At the DFT (r2SCAN) level, Nb$_2$TaC$_3$ in Cm (on the lattice of TaNb2N3) shows a mean distance to the nearest neighbour of 2.225 Å and a mean distance from the C site to its 6 nearest neighbours of 2.230 Å.
At the rVV10 level, ordered MoS0.5Se0.5Te in Cm (+4.5% shear strain between [100] and [010]) shows a mean distance to the nearest neighbour of 2.567 Å, a shortest distance from Te to its first shell of neighbours of 2.733 Å and a longest distance from Te to its first shell of neighbours of 2.773 Å.
At the DFT-PBE level, a two-dimensional structure of NbTe$_2$ shows a mean distance to the nearest neighbour of 2.814 Å, a height between the outermost atoms of 3.715 Å, a lattice constant a of 3.661 Å and a mean distance from the Nb site to its 6 nearest neighbours of 2.814 Å.
According to DFT-PBEsol, BiBa$_3$Na$_3$P$_2$ in P$\bar{6}$ (+3.6% shear strain between [0001] and [11-20]) has a mean distance to the nearest neighbour of 3.132 Å, a shortest distance from P to its first shell of neighbours of 2.996 Å and a longest distance from P to its first shell of neighbours of 3.430 Å.
At the DFT-PBEsol level, hexagonal VSi$_2$ (+3% biaxial strain in the (0001) plane, other dimensions held) shows a mean distance to the nearest neighbour of 2.491 Å, a shortest distance from V to its first shell of neighbours of 2.508 Å and a longest distance from V to its first shell of neighbours of 2.723 Å.
At the rev-vdW-DF2 level, Ge$_8$SSe$_7$ in Pm (+3.6% shear strain between [010] and [100]) shows a mean distance to the nearest neighbour of 2.565 Å, a shortest distance from S to its first shell of neighbours of 2.442 Å and a longest distance from S to its first shell of neighbours of 2.520 Å.
According to DFT-PBEsol, AlGaInSb$_3$ in Imm2 (+2% biaxial strain in the (100) plane, other dimensions held) has a mean distance to the nearest neighbour of 2.724 Å, a shortest distance from Al to its first shell of neighbours of 2.707 Å and a longest distance from Al to its first shell of neighbours of 2.715 Å.
According to DFT-PBEsol, Sn5S2Se3 in C2/m (on the lattice of Pb5S2Se3) has a mean distance to the nearest neighbour of 2.972 Å and a mean distance from the Sn site to its 6 nearest neighbours of 3.012 Å.